[PBEsol] Bi₂In₂S₅O (space group #1), -2.25% biaxial strain parallel to (010), zero out-of-plane strain: E_strained − E_unstrained = 11.99 meV per atom, average in-plane stress (tensile positive) = -3.917 GPa
[PET-MAD-S 1.6 (machine-learned potential)] Rb₂Ba₂BiSb (space group #115): volume per atom = 50 Å³ per atom
[r2SCAN] BaCu₄Sb₂ (space group #65): min. optical phonon freq. at Γ (imag. as negative) = -46.65 cm-1
[PET-OMat-S (machine-learned potential)] LaPtSi (space group #109), -1.5% biaxial strain parallel to (001), zero out-of-plane strain (remark: without LO-TO splitting): highest Γ-point phonon frequency = 334 cm-1
[r2SCAN] TaRuCoMg (space group F-43m) (remark: doubtful): room-temperature resistivity = 17 μΩ-cm
[rSCAN] Sc₂SbP (space group #194): near-Fermi-level density of states (DOS, window half-width ≈ 0.2 eV) = 0.259 states/eV per atom
[PBEsol] LuIn₃GaN₅ (space group #160) (remark: without LO-TO splitting): highest Γ-point phonon frequency = 654 cm-1
[HSE06] LiCaScF₆ (space group #174): K_0 = 92 GPa